Simulation summary

## single gallium atom substituted into the molybdenum lattice 1.4 Å beneath the (100) face
BEEF-vdW on rescaled rev-vdW-DF2 geometries results
remark: the same calculation in rev-vdW-DF2 missed its lab check on pure metals
energy change on replacing one molybdenum atom with gallium drawn from gaseous GaH3 less 3/2 H2, the removed atom going to solid molybdenum: -1.00 eV